| Compound | Space group | observed | Method | Result |
|---|---|---|---|---|
| bixbyite-type iron(III) oxide | - | Fe2O3 (R-3c): linear thermal expansion coefficient = 9 10⁻⁶/K (polycrystal, 273 K, anisotropic mean) | r2SCAN+U | average linear CTE at 100 K 2.2 10⁻⁶/K; average linear CTE at 200 K 5.6 10⁻⁶/K; average linear CTE at 300 K 7.4 10⁻⁶/K; average linear CTE at 400 K 8.2 10⁻⁶/K; average linear CTE at 500 K 8.7 10⁻⁶/K; average linear CTE at 700 K 9.1 10⁻⁶/K |
| BaY2PtO5 (barium yttrium platinum oxide) | P4/mbm, tetragonal | - | DFT-r2SCAN | Ba RMS displacement per axis at 298 K 0.084 Å; Y RMS displacement per axis at 298 K 0.067 Å; Pt RMS displacement per axis at 298 K 0.057 Å; O RMS displacement per axis at 298 K 0.091 Å |